First-principles data

Calculations on the dissociation of adsorbed CHCHCHCH(C)O into adsorbed CHCCHCH(C)O and H on Mo(111) with harmonic transition-state theory on rev-vdW-DF2 (remark: this method missed its lab check on barriers) yield a log10 of the rate constant of the forward reaction in s⁻¹ at 200 °C of 5.8, a log10 of the rate constant of the forward reaction in s⁻¹ at 300 °C of 7.1, a log10 of the rate constant of the forward reaction in s⁻¹ at 400 °C of 8.1 and a log10 kb (s⁻¹ per site, unit coverages) at 300 °C of 5.8. With harmonic transition-state theory on rev-vdW-DF2, we obtain for the reaction Ru(acac)2(CO)* → Ru(acac)2* + CO* on Ru(0001) (acac: acetylacetonate) (remark: this method missed its lab check on barriers) a log10 of the rate constant of the forward reaction in s⁻¹ at 200 °C of 8.7, a log10 of the rate constant of the forward reaction in s⁻¹ at 300 °C of 9.5, a log10 of the rate constant of the forward reaction in s⁻¹ at 400 °C of 10.1 and a log10 kb (s⁻¹ per site, unit coverages) at 300 °C of 9.1.